Crystal; Case; Theory; Remark; Quadrupole coupling C_Q of ¹⁷O [MHz]; Field-gradient asymmetry η
amorphous In-Zn mixed oxide with a molar In-to-Zn ratio of 5:1; "O atom (bonded to 4 In; 2.64 Å from the defect) at interstitial H (charge -1; as H on metal; nearest metals In at 1.9 Å, In at 2.0 Å, In at 2.7 Å, In at 2.9 Å and In at 3.4 Å)"; DFT-r2SCAN; "such values missed their lab check; a learned potential made the glass; usually not the lowest form at this charge; includes a lasting rearrangement of the glass"; -2.92; 0.66